Calculated properties

When the orthorhombic LaOS(110)/hexagonal InN(10-10) interface is calculated with r²SCAN+rVV10, the work of separation (WoS) is 1.51 J m⁻², the shortest distance across the interface is 2.20 Å and the interface dipole (ID) is -1.54 eV.